Cu₂PtPd₉ in P4/mmm, #123 by r2SCAN -> formation energy 0.0 eV atom⁻¹